Computed values

At the DD-PBE0 level, interstitial H in amorphous InGaZnO4 of low density (4.75 g/cm³) (168-atom sample no. 8, Fermi level at the conduction band minimum, against ½H2) (remark: a learned potential made the glass; not checked against measurements; includes a lasting rearrangement of the glass) shows a minimum formation energy across sites in the -1 charge state (O–H configuration with two electrons trapped nearby) of -1.11 eV.